First-principles data

Calculations on substitutional Co on a Si site at the C54 TiSi$_{2}$(001)/Ti-terminated TiN(111) coincidence interface (one solute per 1.38 nm² of interface, 7:19 surface-cell match, rotation angle 4.2°, TiN under -3.1% and -3.6% in-plane strain, a shortest, c longest) with DFT-r2SCAN (remark: not checked against measurements; an idealized interface, with no sites tried inside the TiN; may depend strongly on the coverage; the host has moments that may be an artifact; the interface was relaxed in a higher electronic state; the conductor would break within itself first) yield a substitutional-solute segregation energy to the TiSi$_{2}$ fracture surface from bulk TiSi$_{2}$ (negative for favorable segregation) of -2.10 eV.

Calculations on Ru substituting for Ti at the coincidence interface of C54 TiSi2(001) with Ru(0001) (0.79 nm²/solute atom, surface cells 1:3, twist θ = 29.9°, ε(Ru) = 2% and 1.4%, a < b < c) with DFT-r2SCAN (remark: not checked against measurements; an idealized interface, with no sites tried inside the Ru; the conductor would break within itself first) yield a substitutional-solute segregation energy to the TiSi$_{2}$ fracture surface from bulk TiSi$_{2}$ (negative for favorable segregation) of -0.64 eV.